Simulation summary

* low-density a-InGaZnO₄ (ρ = 5.24 g/cm³), O atom (bonded to 1 In and 2 Ga at 1.81 to 2.15 Å), quenched structure 8, no defects: HSE06 on r2SCAN geometries (remark: such values missed their lab check; a learned potential made the glass) NQCC C_Q for ¹⁷O 4.40 MHz